DFT results

- FeSe in P6₃/mmc: MACE-MPA-0 (machine-learned potential) ΔH_f -0.08 eV atom⁻¹ [experiment: formation enthalpy -75 kJ/mol (NiAs type, 298 K)]
- MoRu₆Co₃ in P3m1, +3% biaxial strain parallel to (10-10): r²SCAN+rVV10 calculated energy gap 0.00 eV
- Ti₅Ni₃ in P4/mmm: LDA (VWN) density of electronic states g(E) within roughly 0.2 eV on either side of the Fermi level 1.118 states/eV per atom
- Mg₃Ag₂P₂S in P4/mmm: SCAN density of electronic states g(E) within roughly 0.2 eV on either side of the Fermi level 0.345 states/eV per atom
- tetragonal scheelite BiVO₄ in I4₁/a: PBEsol median optical transition energy E_med 5.378 eV
- Tm₂O₂Se in P-3m1: HSE06 (remark: doubtful) calculated energy gap 1.78 eV
- Ir₆Al₅Si in Cmmm: TM (remark: doubtful: it includes the strain energy of another functional's geometry) ΔH_f -0.83 eV atom⁻¹
- PbSnTe₂ in P-1, C2/m site ordering: HSE06 calculated energy gap 0.62 eV